PW91 run on Au (Fm-3m), (111) surface, 7.1 Å film (remark: doubtful: it includes the strain energy of another functional's geometry) finished: surface energy per unit area = 0.6 J m⁻²; vs observed: Au (fcc, Fm-3m): mean surface energy 1.4 J/m² (solid surface tension)